Sr₂Te₃ (space group P-1, triclinic); DFT-HSE06; average volume per atom 38 Å^3/atom
GaAl₃PSb₃ (space group R3m, rhombohedral); PET-OMAD-S (machine-learned potential); average volume per atom 27 Å^3/atom
Sc₂RuNi (space group Fm-3m, cubic); rSCAN (remark: doubtful: it includes the strain energy of another functional's geometry); formation enthalpy -0.6 eV/atom
Ca2MgO3 (space group P-3m1); MACE-MPA-0 (machine-learned potential); K0 115 GPa